tetragonal intermetallic Pd₅Cu₂In₂ [#123], spin-orbit: if heavy; r2SCAN; electrical resistivity of a square nanowire 8 nm wide at 300 K (r2SCAN, with any SOC correction) 15.3 uOhm cm